{"formula": "Si at the Σ5 (210)[001] symmetric tilt grain boundary in fcc Al", "case": "substituting for Al, 1.12 solute atoms per nm²", "xc": "r²SCAN", "shortest Si–Al interatomic distance [Å]": 2.49, "expansion normal to the boundary relative to the clean boundary [Å]": -0.04}